According to r2SCAN+rVV10//rev-vdW-DF2, Al(CH3)2Cl adsorbed on Al/Sc-terminated Al3Sc(111) (remark: the same calculation in rev-vdW-DF2 missed its lab check on binding energies; some starts fell apart, so it may be short-lived) has a harmonic free energy of adsorption at 10 Pa (200 °C) of -0.17 eV, a harmonic free energy of adsorption at 10 Pa (300 °C) of 0.09 eV and a harmonic free energy of adsorption at 10 Pa (400 °C) of 0.35 eV.
According to optB88-vdW//rev-vdW-DF2, CH3CHCH2 adsorbed on Ni(111) (remark: the same calculation in rev-vdW-DF2 missed its lab check on binding energies) has a harmonic free energy of adsorption at 10 Pa (200 °C) of 0.22 eV, a harmonic free energy of adsorption at 10 Pa (300 °C) of 0.49 eV and a harmonic free energy of adsorption at 10 Pa (400 °C) of 0.75 eV.
According to optB88-vdW//rev-vdW-DF2, Al(Me-amd)(C2H5)2 adsorbed on Al-terminated RuAl(100) (Me-amd: N,N'-dimethylacetamidinate) (remark: the same calculation in rev-vdW-DF2 missed its lab check on binding energies) has a harmonic free energy of adsorption at 10 Pa (200 °C) of -0.17 eV, a harmonic free energy of adsorption at 10 Pa (300 °C) of 0.19 eV and a harmonic free energy of adsorption at 10 Pa (400 °C) of 0.56 eV.
According to optB88-vdW//rev-vdW-DF2, CH3C(CH3)O* on Si/Ti-terminated Ti5Si3(0001) (remark: the same calculation in rev-vdW-DF2 missed its lab check on binding energies; the program warned about an electronic state) has a harmonic free energy of adsorption at 10 Pa (200 °C) of -1.37 eV, a harmonic free energy of adsorption at 10 Pa (300 °C) of -1.09 eV and a harmonic free energy of adsorption at 10 Pa (400 °C) of -0.81 eV.
According to r2SCAN+rVV10//rev-vdW-DF2, adsorbed MoOF on Mo(110) (remark: the same calculation in rev-vdW-DF2 missed its lab check on binding energies) has a harmonic free energy of adsorption at 10 Pa (200 °C) of -4.15 eV, a harmonic free energy of adsorption at 10 Pa (300 °C) of -3.86 eV and a harmonic free energy of adsorption at 10 Pa (400 °C) of -3.58 eV.
At the optB88-vdW//rev-vdW-DF2 level, adsorbed HCHO on Ru(0001) (remark: the same calculation in rev-vdW-DF2 missed its lab check on binding energies) shows a harmonic free energy of adsorption at 10 Pa (200 °C) of -0.07 eV, a harmonic free energy of adsorption at 10 Pa (300 °C) of 0.19 eV and a harmonic free energy of adsorption at 10 Pa (400 °C) of 0.45 eV.
According to RPBE//rev-vdW-DF2, adsorbed ZnI2 on Cu(111) (remark: the same calculation in rev-vdW-DF2 missed its lab check on binding energies; an adsorbate has partly split; close to its periodic image, so may depend on the cell's size; some starts fell apart, so it may be short-lived) has a harmonic free energy of adsorption at 10 Pa (200 °C) of 0.66 eV, a harmonic free energy of adsorption at 10 Pa (300 °C) of 0.90 eV and a harmonic free energy of adsorption at 10 Pa (400 °C) of 1.13 eV.
According to r2SCAN+rVV10//rev-vdW-DF2, HCHO/RuSi(110) (CsCl-type, Ru/Si-terminated) (remark: the same calculation in rev-vdW-DF2 missed its lab check on binding energies) has a harmonic free energy of adsorption at 10 Pa (200 °C) of 0.26 eV, a harmonic free energy of adsorption at 10 Pa (300 °C) of 0.52 eV and a harmonic free energy of adsorption at 10 Pa (400 °C) of 0.77 eV.
According to optB88-vdW//rev-vdW-DF2, Nb(CH3O)5 surface species on a NbSi2(10-12) slab with silicon termination (remark: the same calculation in rev-vdW-DF2 missed its lab check on binding energies) has a harmonic free energy of adsorption at 10 Pa (200 °C) of -0.63 eV, a harmonic free energy of adsorption at 10 Pa (300 °C) of -0.25 eV and a harmonic free energy of adsorption at 10 Pa (400 °C) of 0.12 eV.
At the rev-vdW-DF2 level, adsorbed BH2N(C(CH3)(NCH3))(CH3) on the (0001) surface of cobalt (remark: this method missed its lab check on binding energies) shows a harmonic free energy of adsorption at 10 Pa (200 °C) of -0.85 eV, a harmonic free energy of adsorption at 10 Pa (300 °C) of -0.53 eV and a harmonic free energy of adsorption at 10 Pa (400 °C) of -0.21 eV.
At the optB88-vdW//rev-vdW-DF2 level, MoOI4 adsorbed on tetragonal MoSi2(110) with mixed Mo/Si termination (remark: the same calculation in rev-vdW-DF2 missed its lab check on binding energies) shows a harmonic free energy of adsorption at 10 Pa (200 °C) of -4.86 eV, a harmonic free energy of adsorption at 10 Pa (300 °C) of -4.54 eV and a harmonic free energy of adsorption at 10 Pa (400 °C) of -4.24 eV.
According to optB88-vdW//rev-vdW-DF2, cyclo-C(CH3)CH2CH2CH2CH adsorbed on Ir(111) (remark: the same calculation in rev-vdW-DF2 missed its lab check on binding energies) has a harmonic free energy of adsorption at 10 Pa (200 °C) of -0.02 eV, a harmonic free energy of adsorption at 10 Pa (300 °C) of 0.27 eV and a harmonic free energy of adsorption at 10 Pa (400 °C) of 0.56 eV.